Simulation summary

- Sr2CrO4 (Fmmm): WC (remark: not the ground state) net magnetization 0.00 μ_B/atom
- Pb2RuSnO6 (P4/mmm): PBE net magnetization 0.15 μ_B/atom
- MnZnTe2 (P-4m2): PBE net magnetization 0.00 μ_B/atom
- MoCo2 (Fd-3m), +1.5% uniaxial strain along [001], other dimensions held: LDA net magnetization 0.00 μ_B/atom
- HfVPtSe6 (P3m1), -2% biaxial strain parallel to (11-20): PBE+D3(BJ) net magnetization 0.14 μ_B/atom
- BaMnSb2 (I4/mmm), -1% biaxial strain parallel to (001): PBE net magnetization 0.00 μ_B/atom
- La2FeAlO6 (P4/mmm): r2SCAN (remark: doubtful) net magnetization 0.25 μ_B/atom
- CrTiZrN3 (Imm2), +1% biaxial strain parallel to (001): PBE net magnetization 0.36 μ_B/atom
- MnP2GeS6, nanosheet: PBE net magnetization 0.50 μ_B/atom
- BaFe2As2O8 (R-3): r2SCAN net magnetization 0.61 μ_B/atom
- FeGaF5 (Cmcm): r2SCAN net magnetization 0.00 μ_B/atom
- Nb3MoO8 (Cmmm), -1% biaxial strain parallel to (100): r2SCAN net magnetization 0.22 μ_B/atom
- Mn (Im-3m): BLYP (remark: not the ground state) net magnetization 0.93 μ_B/atom
- NiFe (R-3m): PBE net magnetization 1.54 μ_B/atom; vs experiment: Fe0.5Ni0.5 (alloy, Fm-3m): saturation moment per atom = 1.56 μB (single crystal, 300 K, disordered, volume magnetization)
- CaFe2F8 (I422): PBE+U net magnetization 0.00 μ_B/atom
- CsCrP2Se7 (C2), uniaxial ε_[100] = +1%, ε_⊥ = 0: PBE0 net magnetization 0.27 μ_B/atom
- Sr2Zn2MnF12 (P-1): r2SCAN net magnetization 0.18 μ_B/atom
- CaHgFe4O8 (R3m): PBE+U net magnetization 0.71 μ_B/atom
- Cd2FeAsO6 (Cmc21): r2SCAN net magnetization 0.00 μ_B/atom
- Mn2RuPtSb2 (Pmn21): PBEsol net magnetization 1.10 μ_B/atom
- Gd6Pd7Ga8Al8 (Fm-3m): PBE+U net magnetization 1.57 μ_B/atom
- Tb3Al (Pm-3m), uniaxial [111] strain of +1%: PBE net magnetization 4.46 μ_B/atom
- corundum V2O3 (R-3c), at 15 GPa: PBE net magnetization 0.43 μ_B/atom
- W2CrO9 (Cmmm), with the lattice vectors of W2MoO9: PBE net magnetization 0.00 μ_B/atom